bare, unpassivated ($\bar{1}$11) surface of the monoclinic polymorph of HfO$_{2}$, surface Hf atom (bonded to 6 O, and to O of the adsorbate; 1.0 Å below the adsorbate-free surface's top heavy atom; one of 2 alike) beside intact adsorbed acetylacetone (enol), adsorbate coverage of 0.76 per nm² / r2SCAN ΔSCF on r2SCAN+rVV10 geometries (remark: its lab check passed, but had no case like this; its calibration, in a metal, may not carry over; at best metastable, as a reacted form is lower; less sure for a transition metal in a compound) / BE(Hf 4f7/2) relative to E$_{vac}$ of the surface prior to adsorption (single-line experimental calibration) 21.63 eV